With r2SCAN meta-GGA, we obtain for Ti4Co7Sn6 [R-3m] a DOS at EF with SOC of 0.44 per eV per atom.
Calculations on FTi [R-3m] with r2SCAN+U+rVV10 yield a mean atoms-in-molecules (AIM) basin volume for Ti of 13.7 Å3 and a mean atoms-in-molecules (AIM) basin volume for F of 13.1 Å3.
Calculations on Ca2CoLa2 [P4/mmm] with r2SCAN meta-GGA yield an incompressibility of 30 GPa.
Calculations on C18H17FO4 [P-1] with r2SCAN+rVV10 yield a n(C 2p) per atom summed over filled states of 2.7, a mean energy of the filled carbon 2p states measured from the valence band edge of -5.70 eV, a n(H 1s) per atom summed over filled states of 0.7, a mean energy of the filled hydrogen 1s states measured from the valence band edge of -6.21 eV, a n(O 2p) per atom summed over filled states of 4.3 and a mean energy of the filled oxygen 2p states measured from the valence band edge of -4.78 eV.
With r2SCAN meta-GGA, we obtain for Nb2W4Si5 [Ibam] a mean atoms-in-molecules (AIM) basin volume for Nb of 14.0 Å3, a mean atoms-in-molecules (AIM) basin volume for W of 15.6 Å3 and a mean atoms-in-molecules (AIM) basin volume for Si of 14.1 Å3.
With r2SCAN meta-GGA, we obtain for Ba2GeIrPd [P4/nmm] an average imaginary part of the interband relative permittivity (800–2500 nm) of 17.
With r2SCAN+U+rVV10, we obtain for C4H14N2O10Te2V2 [P21/c] a closest N–H contact distance of 1.03 angstrom, a closest H–C contact distance of 1.09 angstrom, a closest V–O contact distance of 1.63 angstrom, a closest H–O contact distance of 1.78 angstrom and a closest O–Te contact distance of 1.90 angstrom.
With r2SCAN meta-GGA, we obtain for Sr2NiAgAs4 [Amm2] an incompressibility of 70 GPa.
Calculations on In2O6Sr3 [I4/mmm] with r2SCAN meta-GGA yield a n(In 5s) per atom summed over filled states of 0.6, a mean energy of the filled indium 5s states measured from the valence band edge of -5.18 eV, a n(In 5p) per atom summed over filled states of 0.8, a mean energy of the filled indium 5p states measured from the valence band edge of -2.95 eV, a n(O 2p) per atom summed over filled states of 5.2 and a mean energy of the filled oxygen 2p states measured from the valence band edge of -1.76 eV.
With r2SCAN with spin–orbit coupling, we obtain for RbBaCl3 [R3c] a band gap Eg including spin-orbit coupling (r2SCAN) of 5.81 eV.
Calculations on Ga2Pt9Sb [P4/mmm] with r2SCAN meta-GGA yield a Fermi-level density of states of 0.44 per eV per atom.
With HSE06 hybrid DFT, we obtain for FeTeSe [P2/m] a calculated bandgap of 0.00 eV.
With r2SCAN meta-GGA, we obtain for ordered Sr0.75Ca0.25Rh2 [R3m] a mean atoms-in-molecules (AIM) basin volume for Sr of 16.4 Å3, a mean atoms-in-molecules (AIM) basin volume for Ca of 12.9 Å3 and a mean atoms-in-molecules (AIM) basin volume for Rh of 20.2 Å3.
Calculations on BiSbTe3 [R3m] with HSE06 with spin–orbit coupling yield a me* (lightest direction) of 0.10 m0, a me* (heaviest direction) of 0.95 m0, an electron density-of-states effective mass of 0.34 m0, a NC (300 K) of 5e+18 cm^-3, an effective mass (holes) of 0.13 m0 and a minimum hole effective mass over all directions of 0.10 m0. When BiSbTe3 (R-3m) is measured, the hole mass is 0.14 m_e (single crystal, cyclotron mass, field normal to sample surface, p-type metallic sample, Shubnikov-de Haas oscillations).
Calculations on ClEuH2O2 [P21/m] with r2SCAN meta-GGA yield a hole eff. mass (b direction) of 1.9 m0, a hole mass mh at 2 degrees from [101] of 2.3 m0 and a hole mass mh at 4 degrees from [10−1] of 6.4 m0.
Calculations on CoCuPt2 [P4/mmm] with r2SCAN meta-GGA (remark: metallic, and in good metals electrons carry most of the heat) yield a bulk/shear modulus ratio of 2.46, a speed of sound (longitudinal) of 4.65 km s⁻¹, a shear sound velocity of 2.39 km s⁻¹, a Debye sound velocity vD of 2.67 km s⁻¹, a Debye temp. of 335 K and a glass limit of κ_lat of 0.93 W m-1 K-1.
Calculations on Ga4Ti2Tm [I4/mmm] with r2SCAN meta-GGA yield an average spin moment ms per Ti site including the moments it induces of 0.87 μ_B.
With r2SCAN meta-GGA, we obtain for Sr4PtAu3 [Pmm2] an atomic volume of 28.7 A^3/atom.
With r2SCAN meta-GGA, we obtain for Ba2FGaO3 [P4/nmm] a band-gap shift per unit pressure of 79.0 meV/GPa, a calculated derivative of the band gap with respect to ln V of -7.39 eV, a calculated slope of the minimum direct gap vs. ln(V/V0) of -6.82 eV and a bulk modulus of elasticity of 93.6 GPa.
Calculations on the 119Sn Mössbauer spectrum of Pt3In2Sn2 [C2/m] with r2SCAN meta-GGA yield a Sn IS vs. CaSnO3 or SnO2 of 1.90 mm/s, a Sn Mössbauer ΔEQ of 0.89 mm/s, an EFG Vzz (Sn) of 9.39 ×10²¹ V/m² and an EFG asymmetry parameter η at the Sn site of 0.97.
With r2SCAN+rVV10, we obtain for BrClHU [R3m] an EFG Vzz (H) of -0.45 ×10²¹ V/m², an EFG asymmetry parameter η at the H site of 0.08, a modulus of the hydrogen nuclear quadrupole coupling e²Qq/h of 0.031 MHz, a position of the highest-frequency peak in the hydrogen NQR spectrum of 0.024 MHz, an EFG Vzz (Br) of 3.39 ×10²¹ V/m² and an EFG asymmetry parameter η at the Br site of 0.03.
With r2SCAN meta-GGA, we obtain for RuCuZn2 [Fm-3m] an atomic volume of 12.9 A^3/atom.
Calculations on Ba2IrNPt [P4/mmm] with HSE06 hybrid DFT yield a calculated bandgap of 0.00 eV.
Calculations on CGaMoNb [P-3m1] with r2SCAN meta-GGA yield a n(Ga 4p) per atom summed over filled states of 2.1, an occupied Ga 4p band center relative to the Fermi level of -3.32 eV, a n(C 2p) per atom summed over filled states of 3.1 and an occupied C 2p band center relative to the Fermi level of -5.26 eV.